First-principles data

crystal	space group	system	theory	result
Ba<sub>4</sub>PBiSe	I4mm	-	MACE-MPA-0 (machine-learned potential)	ΔH<sub>f</sub> -0.99 eV per atom
RbAlP	C2/m	-0.8% uniaxial strain along [010]	TASK	average electron effective mass 0.63 m_e
TaCo<sub>3</sub>	P6<sub>3</sub>/mmc	-	r2SCAN	ΔH<sub>f</sub> -0.07 eV per atom
Mg2Hg2SSe3	R3m	+0.75% uniaxial strain along [1-100]	HSE06	⟨ε<sub>⊥</sub>⟩ -0.253 %